{"compound": "Co4MnFe3", "space_group": "Im-3m", "method": "DFT (LDA)", "DOS near E_F (about ±0.4 eV) [states/eV per atom]": 0.563, "spin polarisation near the Fermi level [%]": -33.03, "maximum local spin moment [μB]": 3.259}
{"compound": "CsYHgF6", "space_group": "P312", "system": "+2% uniaxial strain along [0001]", "method": "HSE12+SOC", "computed energy gap [eV]": 5.91}
{"compound": "hexagonal ZrNb5N6", "space_group": "P-6m2, No. 187", "method": "DFT (LDA)", "remark": "doubtful: it includes the strain energy of another functional's geometry", "E_f [eV atom⁻¹]": -1.85}
{"compound": "orthorhombic PdAu", "space_group": "Pmma, No. 51", "method": "PET-OMAD-S (machine-learned potential)", "bulk modulus K [GPa]": 182}
{"compound": "monoclinic LaZrN2I", "space_group": "P21/m, No. 11", "system": "at 2 gigapascals", "method": "r2SCANh", "computed E_g^dir [eV]": 3.075}
{"compound": "tetragonal Si3GeSn2", "space_group": "I-4m2, No. 119", "method": "DFT-r2SCAN", "mean atomic volume [Å³ per atom]": 25.2}
{"compound": "orthorhombic Y2NiAg", "space_group": "Amm2, No. 38", "system": "+4.5% [001]/[100] shear strain", "method": "DFT-HSE06", "computed energy gap [eV]": 0.00}
{"compound": "orthorhombic K2CaH3F", "space_group": "Immm, No. 71", "system": "(001) biaxial strain, ε = -0.5%", "method": "DFT-PBEsol", "lowest ω_opt(Γ) (< 0 if imaginary) [1/cm]": 66.74}
{"compound": "tetragonal V3Cr5", "space_group": "P4/mmm, No. 123", "method": "DFT-PBEsol", "bulk modulus K [GPa]": 249}
{"compound": "rhombohedral K3Au3P2", "space_group": "R-3m, No. 166", "method": "DFT-HSE06", "computed energy gap [eV]": 1.72}
{"compound": "La3AsO6", "space_group": "R-3", "method": "DFT-r2SCAN", "crystal density [g/cc]": 5.826, "nearest-neighbor distance averaged over all atoms [angstrom]": 2.257, "a-axis lattice constant [angstrom]": 10.09, "cell length c [angstrom]": 11.39, "mean bond length at the As site for 6-fold coordination [angstrom]": 2.203}
{"compound": "TiCuZnAl", "space_group": "Pmmm", "method": "DFT-PBEsol", "lowest ω_opt(Γ) (< 0 if imaginary) [1/cm]": 135.7}
{"compound": "orthorhombic ordered AlAs0.75Sb0.25", "space_group": "Pmm2, No. 25", "system": "at 3 gigapascals", "method": "DFT-r2SCAN", "a-axis lattice constant [angstrom]": 4.049, "lattice parameter b [angstrom]": 8.108, "cell length c [angstrom]": 5.719, "crystal density [g/cc]": 4.020, "nearest-neighbor distance averaged over all atoms [angstrom]": 2.455, "shortest Sb nearest-neighbour distance [angstrom]": 2.587}
{"compound": "trigonal PbH2CdO2Cl2", "space_group": "P3m1, No. 156", "method": "DFT-HSE06", "lowest ω_opt(Γ) (< 0 if imaginary) [1/cm]": 31.15}
{"compound": "tetragonal Rb2CdGeSe4", "space_group": "I-42m, No. 121", "method": "MGGAC", "electron effective mass [m_0]": 0.55}
{"compound": "cubic RbCsO", "space_group": "F-43m, No. 216", "method": "DFT-r2SCAN", "reciprocal of the direction-averaged inverse hole effective mass [m_0]": 2.681, "median energy of optical excitations [eV]": 6.559}